Computed values

Q: What does rev-vdW-DF2 give for MnAsTe3 in C2/m, #12 (at the lattice parameters of MnPTe3)?
A: The magnetization M is 0.0 μB per atom.

Task: estimate the PBE result for Cr2HfCN2 in I4/mmm (+2.25% shear strain between [110] and [001]) (remark: not the ground state).
Answer: magnetization M 0.9 μB per atom

Q: What does PBE+U give for CaMnGeO4 in Pnma, #62?
A: The magnetization M is 0.0 μB per atom.

Q: What does PBE give for CsCl-type CoSi in Pm-3m (remark: doubtful)?
A: The magnetization M is 0.3 μB per atom.

Task: estimate the r²SCAN result for MnVO3 in R-3, #148 (at p = 1.5 GPa).
Answer: magnetization M 0.8 μB per atom

Q: What does r²SCAN give for Cs2Co3ZrF12 in R-3m, #166?
A: The magnetization M is 0.2 μB per atom.

Task: estimate the LDA result for MnNbSi2 in P21, #4 (uniaxially strained by +1.6% along [010]).
Answer: magnetization M 0.1 μB per atom

Q: What does revPBE give for MnFePt2 in Pmmm, #47?
A: The magnetization M is 0.0 μB per atom.